formula & space group & system & theory & relative volume variation [%] \\
\hline
In3Al3P2Sb4 & P3m1 & at 1 GPa & DFT-r2SCAN & -1.724 \\
GaAl2Sb3 & P3m1 & at 3 GPa & DFT-PBEsol & -4.895 \\
Cs2AuSbCl6 & P4/mmm & at 1 GPa & DFT-PBEsol & -3.682 \\
MgCoO2 & R-3m & at 6 GPa & DFT-PBEsol & -3.000 \\